Calculated properties

Within RPBE//rev-vdW-DF2, the reaction Ru(Me-amd)2* + O* → Ru(CH3NC(CH2)NCH3)(Me-amd)* + OH* on Ru(10-11) (Me-amd: N,N'-dimethylacetamidinate) (remark: a lower path, on which other bonds change too, may exist) is found to have an activation barrier from reactants adsorbed at infinite separation of 1.45 eV.